Relaxed structures from a DFT study of these cases:
- an Al dangling bond (backed by three N) with added O near the interface of Si3N4 on the polar faces of Al0.25Ga0.75N
- an Al dangling bond (backed by three N) near the interface of Si3N4 on the polar faces of Al0.25Ga0.75N

They can include metastable forms and reference structures, such as a clean host or a free molecule. Learned potentials proposed many of the starting structures, and made any amorphous part.

A periodic cell (Al20Ga55H20N146OSi50, charge -1), relaxed in HSE06:
292
Lattice="11.4786 0 0 -0.4415 11.4701 0 -0.3003 -0.2072 23.7841" pbc="T T T"
H 7.28 10.321 0.013
N 10.183 1.221 0.5
N 0.031 6.641 0.523
N 9.162 4.432 0.67
N 6.986 1.989 0.802
N 3.831 2.724 0.827
N 0.744 3.532 0.838
N 6.077 5.034 0.754
N 2.112 8.905 0.837
N 10.551 9.691 0.82
N 4.297 11.083 0.761
N 8.294 7.381 0.902
N 5.232 8.045 0.907
N 1.625 0.423 0.962
N 3.089 5.81 0.961
N 7.46 10.426 1
Ga 8.735 2.514 1.243
Ga 10.13 7.863 1.317
Al 9.238 10.976 1.316
Ga 6.529 0.279 1.413
Ga 3.356 0.899 1.423
Al 0.397 1.689 1.359
Ga 5.68 3.199 1.39
Ga 10.942 4.883 1.384
Ga 7.82 5.584 1.432
Al 4.753 6.271 1.446
Ga 1.774 7.054 1.365
Al 0.826 10.193 1.415
Ga 2.57 4.096 1.451
Ga 6.977 8.635 1.532
Ga 3.89 9.335 1.483
N 9.214 10.93 3.232
N 0.346 1.752 3.273
N 8.78 2.514 3.25
N 10.951 4.842 3.301
N 10.089 7.834 3.282
N 0.849 10.067 3.323
N 6.515 0.198 3.362
N 3.483 0.949 3.374
N 5.65 3.317 3.35
N 2.564 4.047 3.399
N 7.812 5.543 3.357
N 4.815 6.321 3.368
N 1.719 7.104 3.365
N 6.936 8.605 3.441
N 3.885 9.313 3.411
Ga 1.676 0.439 3.907
Ga 10.084 1.236 3.936
Ga 6.985 2.006 3.92
Ga 9.19 4.283 3.945
Al 3.029 5.821 3.912
Ga 10.533 9.637 3.924
Ga 3.892 2.748 3.981
Ga 0.79 3.516 3.958
Al 6.077 5.049 3.969
Ga -0.048 6.601 3.987
Ga 8.319 7.335 3.972
Al 5.205 8.07 4.006
Al 2.126 8.843 3.99
Ga 7.44 10.425 3.962
Ga 4.333 11.135 4.025
N 2.986 5.822 5.841
N 1.68 0.439 5.882
N 10.079 1.206 5.885
N 6.972 1.938 5.89
N 3.881 2.731 5.922
N 0.759 3.525 5.91
N 9.238 4.282 5.894
N 6.095 5.024 5.852
N -0.046 6.538 5.937
N 8.322 7.341 5.907
N 5.181 8.107 5.885
N 2.15 8.828 5.89
N 10.519 9.628 5.873
N 7.407 10.433 5.91
N 4.355 11.107 5.974
Al 6.536 0.19 6.524
Ga 0.367 1.717 6.546
Ga 8.745 2.479 6.507
Ga 5.656 3.239 6.527
Ga 2.552 4.029 6.517
Al 10.969 4.779 6.522
Ga 7.86 5.538 6.496
Ga 4.761 6.298 6.512
Al 1.708 7.069 6.487
Ga 10.099 7.852 6.537
Ga 6.963 8.624 6.506
Al 3.882 9.34 6.514
Ga 0.814 10.121 6.538
Ga 9.194 10.893 6.538
Ga 3.44 0.942 6.553
N 6.524 0.183 8.422
N 8.735 2.473 8.443
N 10.979 4.751 8.416
N 7.813 5.521 8.428
N 1.711 7.054 8.377
N 6.932 8.592 8.446
N 3.909 9.291 8.4
N 3.411 0.967 8.512
N 0.394 1.665 8.509
N 5.616 3.256 8.481
N 2.589 3.971 8.476
N 4.812 6.279 8.47
N 10.092 7.874 8.477
N 0.825 10.148 8.504
N 9.19 10.878 8.481
Ga 9.184 4.276 9.03
Ga -0.055 6.561 9.032
Ga 8.299 7.324 9.024
Al 5.21 8.053 9.027
Al 1.695 0.414 9.133
Ga 10.059 1.196 9.106
Ga 6.961 1.963 9.089
Al 3.884 2.728 9.089
Ga 0.824 3.469 9.139
Al 6.096 4.999 9.056
Ga 3.007 5.774 9.091
Ga 2.138 8.818 9.097
Ga 7.411 10.378 9.102
Ga 4.305 11.094 9.051
Ga 10.531 9.665 9.203
N 9.183 4.275 10.946
N 8.33 7.334 10.929
N 5.195 8.036 10.912
N 1.661 0.396 11.037
N 10.03 1.256 11.025
N 7.007 1.938 11.05
N 3.888 2.73 10.983
N 6.121 4.96 10.95
N 2.952 5.78 11.038
N -0.032 6.577 10.956
N 7.403 10.369 11.05
N 4.253 10.996 10.985
N 0.799 3.419 11.145
N 2.161 8.75 11.059
N 10.523 9.715 11.207
Ga 10.953 4.798 11.549
Ga 6.448 0.129 11.624
Ga 3.451 0.915 11.615
Al 0.308 1.617 11.621
Al 8.756 2.536 11.574
Ga 5.652 3.186 11.634
Ga 7.859 5.574 11.607
Ga 4.771 6.225 11.562
Ga 10.089 7.857 11.602
Ga 6.971 8.557 11.566
Al 3.909 9.216 11.592
Al 1.659 7.012 11.668
Ga 2.582 3.997 11.797
Ga 0.904 10.063 11.821
Ga 9.087 11.017 11.873
H 3.62 1.081 13.183
O 0.128 1.143 13.277
N 6.008 0.004 13.448
N 8.86 2.925 13.362
N 6.973 8.208 13.447
N 10.829 5.085 13.498
N 8.103 5.725 13.52
N 4.979 6.054 13.46
N 1.41 7.057 13.542
N 10.014 7.733 13.491
N 4.053 8.628 13.546
N 8.918 0.001 13.7
N 5.56 3.112 13.737
N 2.913 4.191 13.684
N 1.554 9.713 13.757
H 6.535 3.378 13.921
H -0.01 4.382 13.885
H 4.255 9.562 13.935
Si 9.146 4.493 13.97
Si 8.407 7.371 14.016
Si 5.484 7.56 14.048
H 2.419 1.003 14.123
Si -0.197 6.755 14.12
Si 4.518 4.604 14.227
Si 2.38 8.267 14.292
Si 6.957 11.163 14.439
Si 5.667 1.344 14.507
Si 8.829 1.626 14.485
Si 0.183 1.396 14.863
H 10.008 10.736 14.933
N 1.963 0.75 15.009
Si 1.038 10.558 15.06
N 7.269 1.358 15.169
N 0.614 3.082 15.178
Si 2.158 3.796 15.17
N -0.608 10.962 15.432
N 10.112 1.765 15.615
N 9.237 4.285 15.638
N 3.454 2.72 15.734
N 8.483 7.886 15.701
N 4.737 0.465 15.835
N 5.669 7.65 15.761
N 6.593 10.166 15.772
N -0.378 6.783 15.86
N 4.686 4.86 15.95
N 2.763 8.097 16.01
Si 10.593 3.334 16.09
Si 3.171 1.157 16.23
H 9.151 5.12 16.201
N 1.908 5.208 16.233
Si 7.034 8.59 16.28
Si 9.861 7.683 16.73
Si 4.343 7.948 16.748
N 1.341 10.24 16.723
Si 5.325 10.852 16.795
H 6.441 2.085 16.936
Si 4.565 3.388 16.871
Si 3.398 5.399 17.039
Si 0.455 5.716 17.004
Si -0.333 10.572 17.167
Si 2.491 9.249 17.432
N 4.242 9.586 17.381
N 11.038 4.192 17.498
N 5.715 2.392 17.592
N 10.364 9.115 17.648
H 6.834 6.086 17.681
N 2.471 1.384 17.753
N 9.428 6.517 17.917
N 4.008 6.713 17.936
N 6.851 0.127 18.047
H 1.641 0.825 18.045
N 7.081 8.787 17.999
N 3.486 4.028 18.068
N 0.055 0.292 18.291
N 0.61 6.768 18.405
Si 7.966 6.048 18.623
Si 7.379 10.374 18.744
Si 2.649 2.738 18.782
Si 10.06 3.9 18.931
Si 5.911 1.302 19.011
H 8.634 2.203 19.132
N 9.644 2.231 19.081
N 8.366 4.485 19.2
Si 10.583 6.559 19.211
N 2.072 8.895 19.158
Si 10.368 0.696 19.398
Si 10.19 9.402 19.409
N 8.95 10.693 19.404
Si 6.498 8.139 19.555
Si 4.255 6.297 19.651
N 4.99 -0.048 19.814
Si 1.597 7.293 19.758
N 3.848 2.294 19.919
N 1.312 3.046 19.855
N 10.939 5.025 19.929
N 5.417 4.932 20.016
N 2.556 5.887 20.118
N 7.515 6.893 20.086
N 4.888 7.933 20.101
N 9.91 7.858 20.091
N 6.422 2.524 20.218
N 6.625 9.76 20.171
Si 7.095 4.126 20.281
N 2.151 0.344 20.401
Si 1.709 10.096 20.437
Si 1.126 4.684 20.468
Si 3.779 0.752 20.646
Si 4.9 3.381 20.588
Si 4.791 9.755 20.649
N -0.007 9.858 20.563
Si 1.122 1.601 20.932
N 10.992 0.927 21.12
H -0.371 10.668 21.075
Si 8.727 7.441 21.272
H 0.169 8.256 21.331
N 0.689 7.371 21.375
N 3.152 9.897 21.514
Si 7.274 10.115 21.756
N 8.366 0.306 22.04
N 7.34 4.37 22.027
N 4.501 3.656 22.246
N 0.774 4.846 22.184
N 9.549 6.073 22.186
N 8.216 8.773 22.171
N 4.087 0.963 22.326
N 5.541 10.163 22.257
H 7.555 0.844 22.356
Si 9.809 1.277 22.418
N 1.675 2.319 22.411
N 10.1 3.066 22.399
H 5.432 6.157 22.392
Si -0.168 6.259 22.468
Si 8.954 4.447 22.675
Si 5.75 4.767 22.778
Si 4.057 10.842 22.791
Si 3.421 2.426 22.888
Si 0.366 3.368 22.895
H 1.878 8.686 23.601
H 10.198 9.467 23.581
H 7.946 7.335 23.675
H 4.962 7.887 23.672
